DFT results

crystal & system & method & remark & activation energy for permeation, from the gas phase to the top of the easiest path through the glass [eV] & diffusion barrier (highest point on the lowest-barrier path through the glass, relative to the lowest-energy site) [eV] & ZPE correction to the permeation barrier [eV] \\
\hline
low-density amorphous SiO2 & one Cl2 molecule, at one cell's limiting aperture, a ring window of 9 Si and 9 O atoms, centered 2.3 Å from the closest atom of the undeformed glass, nearest contact Cl–O 2.68 Å & r²SCAN+rVV10 & not checked against measurements; the glass is a bond-switching model & 0.81 & 1.28 & 0.03 \\